MACE-MPA-0 (machine-learned potential) gives Ge7Si3 (R3m) (at 2 GPa) a volume of 21.8 Å³/atom.
PET-OMat-S (machine-learned potential) predicts that InAl<sub>3</sub>AsBi<sub>3</sub> (Cm) has a bulk modulus of 42 GPa.
r2SCAN+D3(BJ) predicts that Ge<sub>4</sub>SSe<sub>7</sub> (Pm) has a formation energy of -0.19 eV/atom.
MACE-MPA-0 (machine-learned potential) predicts that ScNbC<sub>2</sub> (R-3m) has a shear modulus (Hill average) of 144.4 GPa, a Young's modulus (Hill average) of 354.9 GPa, an elastic constant C11 of 395.2 GPa, an elastic constant C12 of 103.2 GPa, an elastic constant C13 of 132.6 GPa and an elastic constant C33 of 442.2 GPa.